| Crystal | Symmetry | System | Method | Result |
|---|---|---|---|---|
| CaGeP₃Rh₆ | P6̄m2, no. 187 | - | r2SCAN | crystallographic density D_x 8.61 g/cm^3; energy relative to the most stable decomposition products 44 meV/atom; E_coh per atom 5.30 eV per atom; electronic density of states at the Fermi level N(E_F) 0.46 per eV per atom |
| Co₂CuNi₂ | P3̄m1, no. 164 | - | r2SCAN | shear elastic modulus 95 GPa; Young's modulus (Y) 248 GPa |
| NiAs-type titanium monoantimonide(101̄2) slab | - | - | r2SCAN | E_surf 1.15 J m⁻² |
| spinel MgGa2O4 | Fd-3m | - | HSE06 | minimum direct CB1–CB2 splitting near the CBM (HSE06, up to 5 eV) 2.89 eV |
| Cd₂HgS₃ | Cc, no. 9 | - | r2SCAN | average volume per atom 25.6 Å^3/atom |
| Au₄In₂La(101) slab | I4/mmm, no. 139 | - | r2SCAN | E_surf 0.71 J m⁻² |
| In₂Mg₃Se₆ | Cc, no. 9 | - | r2SCAN | average volume per atom 28.1 Å^3/atom |
| Co₂FeSi | Fm3̄m, no. 225 | - | r2SCAN | average volume per atom 11.0 Å^3/atom |
| aluminium trichloride(111) slab | C2/m, no. 12 | - | r2SCAN+rVV10 | E_surf 0.21 J m⁻² |
| RbSb | P21/c | (100) surface | the study of adsorption in HSE06 (starting from r2SCAN+rVV10's structures) | E_ads of CO (HSE06) -0.13 eV |
| In₂SnY(110) slab | P4/mmm, no. 123 | - | r2SCAN | E_surf 0.70 J m⁻² |
| GaO₆Pr₃ | Cmc2₁, no. 36 | - | the study of doping limits (r2SCAN, against HSE06's band edges) | n-type Fermi-level pinning position below the conduction band edge 0.69 eV; E_F − E_V at the p-type doping limit 0.93 eV |